{"compound": "β-Ge3N4", "space_group": "P63/m", "system": "(0001) surface, 6.2 Å film", "method": "HSE06@PBE", "E_vac − E_VBM [eV]": 7.05}
{"compound": "MgZnO2", "space_group": "Cm", "system": "(010) surface, 6.6 Å film", "method": "optB88-vdW", "E_vac − E_VBM [eV]": 5.74}
{"compound": "(1 1 0)-oriented rock salt LiCl surface", "space_group": "Fm-3m", "system": "12.6 Å thin film", "method": "PBE+D3", "E_vac − E_VBM [eV]": 6.37}
{"compound": "GeSb2Se2Te2", "space_group": "R3m", "system": "sheet, 1 monolayer", "method": "rev-vdW-DF2", "remark": "doubtful", "E_vac − E_VBM [eV]": 5.10}
{"compound": "(0 0 1)-oriented pyrite-type CdS2 surface", "system": "9.4 Å thin film", "method": "PBE+rVV10L", "E_vac − E_VBM [eV]": 4.97}
{"compound": "(11-20)-oriented Mg2PBr surface", "space_group": "R3m", "system": "4.2 Å thin film", "method": "SCAN", "E_vac − E_VBM [eV]": 5.52}
{"compound": "HfZrS2Te2", "system": "sheet", "method": "PBEsol0", "E_vac − E_VBM [eV]": 5.50}
{"compound": "chalcopyrite CuAlS2", "space_group": "I-42d", "system": "(110) surface, 9.4 Å film", "method": "PBE+D3", "E_vac − E_VBM [eV]": 5.54}
{"compound": "(11-20)-oriented CaFCl surface", "space_group": "P63/mmc", "system": "7.9 Å thin film", "method": "r2SCAN", "E_vac − E_VBM [eV]": 7.35}
{"compound": "Sr2Ca2SiGe", "space_group": "Pmn21", "system": "(100) surface, 9.8 Å film", "method": "PBE", "E_vac − E_VBM [eV]": 2.82}
{"compound": "Hf2SnS6", "system": "neutral Sn on the S site (next to 2 Hf and 1 Sn) in a sheet, 27-atom supercell", "method": "r2SCAN", "remark": "doubtful: the k-points may have missed a band edge, or a crossing of bands", "E_vac − E_VBM [eV]": 5.47}
{"compound": "Bi2OS2", "space_group": "P4/nmm", "system": "sheet, 2 layers", "method": "PBE+D3", "E_vac − E_VBM [eV]": 5.19}
{"compound": "(1 0 0)-oriented ScYO3 surface", "space_group": "C2/m", "system": "11.6 Å thin film", "method": "RPBE", "E_vac − E_VBM [eV]": 5.76}
{"compound": "(11-20)-oriented InGaP2 surface", "space_group": "P3m1", "system": "6.0 Å thin film", "method": "r2SCAN", "E_vac − E_VBM [eV]": 5.74}
{"compound": "InGaSe2", "space_group": "P3m1", "system": "sheet, 1 monolayer", "method": "HSE06", "remark": "doubtful", "E_vac − E_VBM [eV]": 6.56}
{"compound": "BiSbSTe2", "space_group": "R3m", "system": "sheet, 2L", "method": "PBE+D3(BJ)", "remark": "doubtful", "E_vac − E_VBM [eV]": 4.84}
{"compound": "SnZrF6", "space_group": "P2/c", "system": "sheet, 2L", "method": "PBE0@PBE", "E_vac − E_VBM [eV]": 7.47}
{"compound": "(0 0 1)-oriented ZrO2 surface", "space_group": "Pnma", "system": "19.4 Å thin film", "method": "PBEsol", "E_vac − E_VBM [eV]": 6.20}
{"compound": "Ga2PSb", "system": "(11-20) film, t ≈ 8 Å, outermost Sb atoms replaced with Bi", "method": "HSEsol", "E_vac − E_VBM [eV]": 5.03}
{"compound": "(0 0 1)-oriented Si surface", "space_group": "Ia-3", "system": "13.3 Å film with H-terminated surfaces", "method": "rev-vdW-DF2", "E_vac − E_VBM [eV]": 4.34}
{"compound": "SnGe4Se2Te3", "space_group": "Cm", "system": "(010) surface, 6.2 Å film", "method": "PBEsol", "E_vac − E_VBM [eV]": 4.74}
{"compound": "Hg2SeTe", "space_group": "P3m1", "system": "(11-20) surface, 4.4 Å film", "method": "r2SCAN", "E_vac − E_VBM [eV]": 5.37}
{"compound": "MgCdCl4", "system": "neutral vacant Mg site in a sheet, 24-atom supercell", "method": "HSE03", "E_vac − E_VBM [eV]": 8.62}
{"compound": "(11-20)-oriented MgCdS2 surface", "space_group": "R3m", "system": "8.1 Å thin film", "method": "vdW-DF", "E_vac − E_VBM [eV]": 6.19}
{"compound": "(1 0 0)-oriented Al2SeS surface", "space_group": "Pmn21", "system": "7.5 Å thin film", "method": "LDA", "E_vac − E_VBM [eV]": 5.44}
{"compound": "Ga3Se2S", "space_group": "Cm", "system": "sheet, 2L", "method": "LDA", "remark": "doubtful", "E_vac − E_VBM [eV]": 5.83}
{"compound": "MgSb2", "space_group": "P21/m", "system": "(010) surface, 8.1 Å film", "method": "PBEsol", "E_vac − E_VBM [eV]": 4.51}
{"compound": "α-GeTe", "space_group": "R3m", "system": "(11-20) surface, 22.9 Å film", "method": "HSEsol", "E_vac − E_VBM [eV]": 4.90}
{"compound": "HfTiO4", "space_group": "C2/m", "system": "(001) surface, 14.4 Å film", "method": "r2SCAN", "E_vac − E_VBM [eV]": 6.46}
{"compound": "YScAlN3", "space_group": "P3m1", "system": "(11-20) surface, 6.4 Å film", "method": "PBE", "E_vac − E_VBM [eV]": 3.14}
{"compound": "(0 0 1)-oriented ZrTiO4 surface", "space_group": "P21", "system": "15.2 Å thin film", "method": "PBEsol", "E_vac − E_VBM [eV]": 4.29}
{"compound": "2H-SnS2", "space_group": "P-3m1", "system": "sheet, 2 layers", "method": "PBE+D3(BJ)", "E_vac − E_VBM [eV]": 6.74, "observed": "SnS2 (P-3m1): ionisation energy 6.44 eV (single crystal, 300 K, slight surface contamination, possible band bending, XPS)"}